Calculations on a regular C-C bond with added H and OH near the interface of SiO2 on the polar faces of 4H-SiC (model 4) (1.1 Å deep in 4H-SiC, interface 1, Si-face (0001) 4H-SiC/SiO2) with r2SCAN (remark: one site in one model; this method missed its lab check) yield a C-H bond length (charge state 0) of 1.098 Å, a harmonic C-H stretch wavenumber (charge state 0) of 2883 cm-1, an anharmonic C-H stretch wavenumber (charge state 0) of 2704 cm-1, a harmonic C-D stretch wavenumber (charge state 0) of 2117 cm-1 and an anharmonic C-D stretch wavenumber (charge state 0) of 2020 cm-1.